Simulation summary

hydroxylated α-Al₂O₃(0001) surface (15.3 bridging OH nm⁻²), reaction O-AlMe2* + O3 → O-AlMe(OOOMe)* (oxidant's insertion; following O-H* + AlMe3 → O-AlMe2* + CH4; the grafted Al is bonded to one O and one OH of the surface), periodic surface cell, 1.37 nm² | rev-vdW-DF2//r2SCAN+rVV10 (remark: not checked against measurements) | overall reaction energy, from the separated reactants to the product -3.25 eV | reaction energy at the most stable site found, from separated reactants to product -3.54 eV
the reaction SiO* → O* + Si* on Si-terminated hexagonal MoSi2(10-11) | optB88-vdW//rev-vdW-DF2 (remark: not checked against measurements) | ΔEr (each adsorbed species calculated separately) -0.16 eV